Computed values

Q: What does DFT (r2SCAN) give for SbO2F [C2/c]?
A: The shear modulus is 71 GPa and the Young's modulus is 159 GPa.